Computed values

RbCoOsP2 (space group I-4m2, No. 119) | DFT-r2SCAN | partial DOS of Co 3d states at EF per eV and Co atom 0.66 | partial DOS of Os 5d states at EF per eV and Os atom 0.37 | partial DOS of P 3p states at EF per eV and P atom 0.20
Zr3Ru4Sb (space group R-3m, No. 166) | DFT-r2SCAN | partial DOS of Zr 4d states at EF per eV and Zr atom 0.34 | partial DOS of Ru 4d states at EF per eV and Ru atom 0.72 | partial DOS of Sb 5s states at EF per eV and Sb atom 0.020 | partial DOS of Sb 5p states at EF per eV and Sb atom 0.37
SrCuAl (space group C2/m) | DFT-r2SCAN | partial DOS of Sr 4d states at EF per eV and Sr atom 0.53 | partial DOS of Cu 3d states at EF per eV and Cu atom 0.093 | partial DOS of Al 3p states at EF per eV and Al atom 0.62
BaAg6Bi2 (space group P4/mmm, No. 123) | r2SCAN+rVV10 | partial DOS of Ba 5d states at EF per eV and Ba atom 0.31 | partial DOS of Ag 4d states at EF per eV and Ag atom 0.053 | partial DOS of Bi 6s states at EF per eV and Bi atom 0.028 | partial DOS of Bi 6p states at EF per eV and Bi atom 0.64